Simulation summary

monoclinic Cd<sub>5</sub>ZnSe<sub>2</sub>S<sub>2</sub>Te<sub>2</sub> (Cm); DFT-r2SCAN; electron effective mass m* 0.12 m_0